Simulation summary

| crystal | symmetry | system | functional | energy of a vacancy of S with the RPA's correction [eV] |
|---|---|---|---|---|
| 1T-zirconium(IV) sulfide | - | V_S⁰ defect | r2SCAN+rVV10 with the RPA's correction | 3.64 |
| AlSiS | R-3m | neutral S vacancy | r2SCAN with the RPA's correction | 4.53 |